gas-phase oxidative addition IrCp(CO) + HBr → IrHCpBr(CO) by ωB97X-D3(BJ) -> Hirshfeld charge on the Ir in the first reactant 0.03 e, Br-H distance (reacting bond in the second reactant) 1.42 Å, Br-H Mayer bond order (reacting bond in the second reactant) 0.99, Hirshfeld charge on the Br in the second reactant -0.10 e